{"compound": "monoclinic HfO2", "system": "C interstitial defect, charge +2, atom: O with 1 C at 1.32 Å and 3 Hf at 2.25 to 2.49 Å, 1.3 Å from the defect", "method": "r²SCAN ΔSCF", "remark": "such values missed their lab check", "O 1s core-level shift relative to the same site in the perfect crystal [eV]": 3.59, "ΔE_B(O 1s) relative to the perfect-crystal O site average [eV]": 3.34, "O 1s initial-state CLS vs. the equivalent site in defect-free bulk [eV]": 3.22, "final-state term of the O 1s CLS (referenced to the equivalent site in the defect-free bulk) [eV]": 0.37}
{"compound": "beta-Si3N4", "space_group": "P63/m", "system": "B on Si's site next to O on N's site, charge 0, on the N site with 3 Si at 1.73 Å, atom: O with 2 Si at 1.65 Å, part of the defect", "method": "HSE06 ΔSCF on r²SCAN geometries", "remark": "such values missed their lab check", "O 1s core-level shift with respect to O_N in the +1 charge state [eV]": -2.40}
{"compound": "molybdenite (MoS2)", "space_group": "P63/mmc", "system": "complex of N on the S site and O on the S site, 2H polytype, at the measured lattice, charge -1, atom: O with 3 Mo at 2.08 Å and 1 N at 2.39 Å, part of the defect", "method": "r²SCAN ΔSCF", "remark": "such values missed their lab check", "O 1s core-level shift with respect to O_S in the 0 charge state [eV]": -0.69, "initial-state O 1s binding-energy shift with respect to the O_S defect with charge 0 [eV]": -0.67, "core-hole screening contribution to the O 1s binding-energy shift with respect to substitutional O_S with charge 0 [eV]": -0.02}
{"compound": "InGaZnO4 in the amorphous state", "system": "O atom (neighbours Ga at 1.84 Å (which has 3 O), Zn at 1.95 Å (5 O), Zn at 1.98 Å (5 O); 2.53 Å from the defect) at an O vacancy (charge 0; the missing O was bonded to 1 In, 1 Ga and 2 Zn; nearest metals Ga at 1.5 Å, Zn at 1.7 Å, In at 2.3 Å, Zn at 2.6 Å and Zn at 3.3 Å)", "method": "r²SCAN ΔSCF", "remark": "not checked against measurements; a learned potential made the glass", "O 1s core-level binding energy shift relative to the O average in the defect-free film [eV]": -1.00}
{"compound": "HfO2/Si(001)", "system": "O atom (bonded to 3 Hf at 2.02 to 2.18 Å; 3.6 Å from the defect's centre; 3.0 Å into the amorphous HfO2 from the interface) at an O vacancy (charge 0; 0.9 Å into the amorphous HfO2 from the interface) in a stack", "method": "r²SCAN ΔSCF on HSE06 geometries", "remark": "atoms' shifts narrowly missed their lab check; one small model of the interface", "O 1s core-level shift relative to the same atom in the defect-free structure [eV]": 0.06}
{"compound": "HfO2/SiO2 on Si(001) (model 2)", "system": "O atom (bonded to 2 Si at 1.63 to 1.67 Å with an angle of 130°; 3.3 Å from the defect's centre; 1.1 Å into the amorphous SiO2 from the Si/SiO2 interface at the channel's lower face) at a Si dangling bond (backed by three Si) (charge 0; spin moment 1 μB; 0.6 Å into the Si from the Si/SiO2 interface at the channel's lower face) in a stack", "method": "r²SCAN ΔSCF on HSE06 geometries", "remark": "atoms' shifts narrowly missed their lab check; one small model of the interface; the mean of any spin-split line", "ΔBE of O 1s (reference: mean line inside the a-SiO2 on top of the channel, defect absent) [eV]": -1.05}
{"compound": "In-Ga-Zn oxide (amorphous, 5:1:6 metal atomic ratio)", "system": "O atom (neighbours Ga at 1.98 Å (which has 4 O), Zn at 2.05 Å (4 O), In at 2.16 Å (5 O), In at 2.18 Å (5 O); 2.38 Å from the defect) at an O vacancy holding one H (charge +1; as H on metal; the missing O was bonded to 1 In, 1 Ga and 2 Zn; nearest metals Ga at 1.8 Å, Zn at 2.0 Å, In at 2.1 Å, Zn at 2.7 Å and Zn at 3.0 Å)", "method": "LAK ΔSCF on r²SCAN geometries", "remark": "not checked against measurements; a learned potential made the glass; without the cell's charged background, about 0.2 eV higher per unit of positive charge", "O 1s core-level binding energy shift relative to the O average in the defect-free film [eV]": 0.83}
{"compound": "bare bixbyite Y2O3(111)", "system": "O atom (in ClMoO2; bonded to Mo) of reacted MoO2Cl2 (split into ClMoO2 (on O and Y) and Cl (on Y)), coverage 0.52 per nm²", "method": "PBEsol ΔSCF on r²SCAN+rVV10 geometries", "remark": "not checked against measurements; other products may be lower", "ΔBE(O 1s) vs. O bonded to Mo in MoO2Cl2(g) [eV]": -2.90}